Simulation summary

DFT (r2SCAN) run on La3Rh4Cu4 [Immm] finished: density = 8.79 g/cm³, cohesive energy = 4.83 eV/atom, states at Fermi level = 0.504 per eV per atom
r²SCAN+rVV10 run on FeYBr [#164] finished: density = 5.28 g/cm³, energy above competing phases = 44 meV/atom, cohesive energy = 4.52 eV/atom, states at Fermi level = 0.32 per eV per atom
DFT (PBEsol) run on Zn4Cu2Ni2La3 [#71] finished: density = 7.65 g/cm³, states at Fermi level = 0.67 per eV per atom
DFT (r2SCAN) run on CaLiH3 [#62] finished: density = 1.61 g/cm³, energy above competing phases = 18 meV/atom, cohesive energy = 2.71 eV/atom